Simulation summary

DFT (LDA) run on trigonal TiRuAl3 (No. 156) finished: density of states within about 0.2 eV of the Fermi energy = 0.447 states/eV per atom
DFT (LDA) run on cubic Pt3Sn (No. 225) finished: density of states within about 0.2 eV of the Fermi energy = 0.472 states/eV per atom, Fermi-surface average of vF = 7.473 10⁵ m/s